Calculated properties

r2SCAN+rVV10 run on amorphous Si0.81Ca0.19OxNy (N/(N+O) = 0.14) (remark: a learned potential made the glass) finished: Cahill-Pohl minimum thermal conductivity at 300 K = 1.1 W/(m K), Cahill-Pohl minimum thermal conductivity at high temperature = 1.3 W/(m K), longitudinal speed of sound = 6.16 km/s, transverse speed of sound = 3.55 km/s
r2SCAN+rVV10 run on amorphous InGaSiOx (In:Ga:Si = 71:19:10) (remark: a learned potential made the glass) finished: Cahill-Pohl minimum thermal conductivity at 300 K = 0.93 W/(m K), Cahill-Pohl minimum thermal conductivity at high temperature = 1.0 W/(m K), longitudinal speed of sound = 5.07 km/s, transverse speed of sound = 2.56 km/s
r2SCAN+rVV10 run on amorphous Si0.45N0.55 (mass density 3.076 g cm⁻³) (remark: a learned potential made the glass) finished: Cahill-Pohl minimum thermal conductivity at 300 K = 1.6 W/(m K), Cahill-Pohl minimum thermal conductivity at high temperature = 2.5 W/(m K), longitudinal speed of sound = 10.4 km/s, transverse speed of sound = 5.98 km/s
r2SCAN+rVV10 run on amorphous Ag19Ge20Te61 (remark: a learned potential made the glass; its conductivities tend to be high) finished: Cahill-Pohl minimum thermal conductivity at 300 K = 0.30 W/(m K), Cahill-Pohl minimum thermal conductivity at high temperature = 0.31 W/(m K), longitudinal speed of sound = 2.61 km/s, transverse speed of sound = 1.36 km/s